First-principles data

YSc6InN8 in C2/m, monoclinic (at 9 GPa) was studied in DFT-PBE, where its a-axis length equals 10.13 Å, its b lattice parameter equals 4.536 Å, its c lattice constant equals 9.020 Å, its crystal density equals 5.242 g cm⁻³, its mean NN distance equals 2.219 Å and its shortest center-to-vertex distance in the Sc coordination polyhedron equals 2.177 Å. Ga2Al2N3As in Cm, monoclinic was studied in DFT-PBE, where its a-axis length equals 12.50 Å, its b lattice parameter equals 3.380 Å, its c lattice constant equals 5.893 Å, its crystal density equals 4.663 g cm⁻³, its mean NN distance equals 2.013 Å and its angle between the a and c axes of the conventional cell equals 117.4 degrees. L12 MnNi3 in Pm-3m, cubic was studied in DFT-PBEsol, where its a-axis length equals 3.504 Å, its crystal density equals 8.916 g cm⁻³ and its mean NN distance equals 2.478 Å. Experiment gives MnNi3 (Pm-3m) a = 3.58 Å (cP4). Within DFT-PBEsol, an isolated sheet of Bi2Te3 is found to have an a-axis length of 4.346 Å, a mean NN distance of 3.080 Å, a distance between the outermost atomic planes of 7.506 Å, a shortest center-to-vertex distance in the Te coordination polyhedron of 3.043 Å and a maximum first-shell bond length around tellurium of 3.229 Å. Within DFT-PBEsol, Sr2TiTaO6 in P4/mmm is found to have an a-axis length of 3.967 Å, a c lattice constant of 7.938 Å, a crystal density of 6.646 g cm⁻³, a mean NN distance of 2.126 Å, a shortest center-to-vertex distance in the Ta coordination polyhedron of 1.984 Å and a maximum first-shell bond length around tantalum of 1.986 Å. An isolated sheet of NbWTe4 (+1.5% uniaxial strain in its plane, at right angles to a shortest lattice vector) was studied in DFT-PBEsol, where its a-axis length equals 3.510 Å, its b lattice parameter equals 6.204 Å, its mean NN distance equals 2.729 Å, its distance between the outermost atomic planes equals 3.820 Å, its shortest center-to-vertex distance in the W coordination polyhedron equals 2.715 Å and its maximum first-shell bond length around tungsten equals 2.732 Å. Within DFT-PBEsol, Ge3Si in R3m, rhombohedral (-1.2% biaxial strain in the (11-20) plane) is found to have an a-axis length of 3.947 Å, a c lattice constant of 19.22 Å, a crystal density of 4.686 g cm⁻³, a mean NN distance of 2.399 Å, a shortest center-to-vertex distance in the Si coordination polyhedron of 2.384 Å and a maximum first-shell bond length around silicon of 2.416 Å. Within DFT-PBE, Li3SnC2 in Imm2, orthorhombic (at 8 GPa) is found to have an a-axis length of 3.721 Å, a b lattice parameter of 5.301 Å, a c lattice constant of 16.80 Å, a crystal density of 3.278 g cm⁻³, a mean NN distance of 1.900 Å and a shortest center-to-vertex distance in the Li coordination polyhedron of 2.008 Å. Ti2Ga2SnGe in P4mm, tetragonal (+0.5% uniaxial strain along [110]) was studied in DFT-PBEsol, where its a-axis length equals 4.045 Å, its c lattice constant equals 6.473 Å, its crystal density equals 6.689 g cm⁻³, its mean NN distance equals 2.648 Å, its shortest center-to-vertex distance in the Ti coordination polyhedron equals 2.729 Å and its maximum first-shell bond length around titanium equals 2.871 Å. Al4N3Sb in P3m1, trigonal (at 2 GPa) was studied in DFT-r2SCAN, where its a-axis length equals 3.083 Å, its c lattice constant equals 13.59 Å, its crystal density equals 4.034 g cm⁻³, its mean NN distance equals 1.989 Å and its mean first-shell distance at the Al site equals 1.883 Å. Within DFT-PBEsol, BaCaHf2O6 in Pmm2, orthorhombic (at 6 GPa) is found to have an a-axis length of 4.053 Å, a b lattice parameter of 5.741 Å, a c lattice constant of 5.798 Å, a crystal density of 7.760 g cm⁻³ and a mean NN distance of 2.130 Å. Within DFT-PBEsol, Ge3Si3N8 in R-3m, rhombohedral is found to have an a-axis length of 5.653 Å, a c lattice constant of 13.84 Å, a crystal density of 5.387 g cm⁻³, a mean NN distance of 1.837 Å, a shortest center-to-vertex distance in the N coordination polyhedron of 1.777 Å and a maximum first-shell bond length around nitrogen of 1.985 Å. normal spinel Mg2SnO4 was studied in DFT-PBEsol, where its a-axis length equals 8.580 Å, its crystal density equals 4.864 g cm⁻³, its mean NN distance equals 2.006 Å, its shortest center-to-vertex distance in the O coordination polyhedron equals 1.976 Å and its maximum first-shell bond length around oxygen equals 2.079 Å. Measurements on Mg2SnO4 (Fd-3m) find a = 8.58 Å (spinel) and a density of 4.864 g/cm³ (spinel, X-ray density). ZrW2 in Fd-3m, cubic (+2.4% uniaxial strain along [111]) was studied in DFT-PBEsol, where its a-axis length equals 7.603 Å, its crystal density equals 13.88 g cm⁻³, its mean NN distance equals 2.823 Å, its shortest center-to-vertex distance in the W coordination polyhedron equals 2.660 Å, its maximum first-shell bond length around tungsten equals 2.716 Å and its mean lateral strain ε_lat equals -0.700 %. When unstrained ZrW2 (MgCu2 type, Fd-3m) is measured, a = 7.62 Å. When unstrained ZrW2 (Cu2Mg type, Fd-3m) is measured, the density is 14.31 g/cm³. TaSiC2 in Pm, monoclinic (-1.5% uniaxial strain along [001]) was studied in DFT-r2SCAN, where its a-axis length equals 5.705 Å, its b lattice parameter equals 3.219 Å, its c lattice constant equals 13.29 Å, its crystal density equals 7.932 g cm⁻³, its mean NN distance equals 1.936 Å and its shortest center-to-vertex distance in the Ta coordination polyhedron equals 2.018 Å. Ta2WC3 in C2/m was studied in DFT-PBEsol, where its a-axis length equals 13.57 Å, its b lattice parameter equals 3.120 Å, its c lattice constant equals 6.222 Å, its crystal density equals 15.05 g cm⁻³, its mean NN distance equals 2.195 Å and its angle between the a and c axes of the conventional cell equals 103.1 degrees. Within DFT-PBE, CrNi3Tl2Se4 in P-4m2 (-0.5% uniaxial strain along [001]) is found to have an a-axis length of 3.925 Å, a c lattice constant of 14.03 Å, a crystal density of 7.320 g cm⁻³, a mean NN distance of 2.580 Å, a shortest center-to-vertex distance in the Cr coordination polyhedron of 2.421 Å and a maximum first-shell bond length around chromium of 2.775 Å. WMo7N8 in Cm, monoclinic (-1.5% biaxial strain in the (010) plane) was studied in DFT-r2SCAN, where its a-axis length equals 9.893 Å, its b lattice parameter equals 5.824 Å, its c lattice constant equals 5.549 Å, its crystal density equals 10.05 g cm⁻³, its mean NN distance equals 2.136 Å and its shortest center-to-vertex distance in the Mo coordination polyhedron equals 2.117 Å. Hf5ZrN6 in P-62m, hexagonal (+2.25% uniaxial strain along [0001]) was studied in DFT-PBE, where its a-axis length equals 5.460 Å, its c lattice constant equals 5.582 Å, its crystal density equals 12.30 g cm⁻³, its mean NN distance equals 2.284 Å, its shortest center-to-vertex distance in the N coordination polyhedron equals 2.279 Å and its maximum first-shell bond length around nitrogen equals 2.311 Å. Bi5Sb3 in R3m, rhombohedral (-1.6% uniaxial strain along [11-20]) was studied in DFT-r2SCAN, where its a-axis length equals 8.939 Å, its c lattice constant equals 12.22 Å, its crystal density equals 8.398 g cm⁻³, its mean NN distance equals 2.994 Å, its shortest center-to-vertex distance in the Sb coordination polyhedron equals 2.985 Å and its maximum first-shell bond length around antimony equals 3.007 Å. RuFeTe4 in P2/m was studied in DFT (LDA), where its a-axis length equals 5.198 Å, its b lattice parameter equals 3.895 Å, its c lattice constant equals 6.235 Å, its crystal density equals 8.778 g cm⁻³, its mean NN distance equals 2.525 Å and its angle between the a and c axes of the conventional cell equals 90.02 degrees. Within DFT-PBEsol, B2 BeNi is found to have an a-axis length of 2.583 Å, a crystal density of 6.522 g cm⁻³ and a mean NN distance of 2.237 Å. Measurements on it find a = 2.608 Å (CsCl type (B2)) and a density of 6.252 g/cm³ (X-ray density). Zn2Sn3O8 in P63mc (-3% biaxial strain in the (0001) plane) was studied in DFT-PBEsol, where its a-axis length equals 6.080 Å, its c lattice constant equals 9.631 Å, its crystal density equals 6.623 g cm⁻³, its mean NN distance equals 2.007 Å, its shortest center-to-vertex distance in the O coordination polyhedron equals 1.963 Å and its maximum first-shell bond length around oxygen equals 2.232 Å. Within DFT-PBEsol, Sn2GeSeTe2 in P3m1, trigonal is found to have an a-axis length of 4.268 Å, a c lattice constant of 10.58 Å, a crystal density of 6.410 g cm⁻³ and a mean NN distance of 2.942 Å.